1. α-niobium subcarbide (Pnma, #62): r2SCAN meta-GGA net magnetic moment μ 0.00 Bohr magnetons per atom